Simulation summary

crystal & space group & functional & Mg-site bond length averaged over the 16 nearest neighbours [Å] \\
\hline
MgCu$_2$Sn$_2$ & C2/m, no. 12 & DFT-PBEsol & 3.340 \\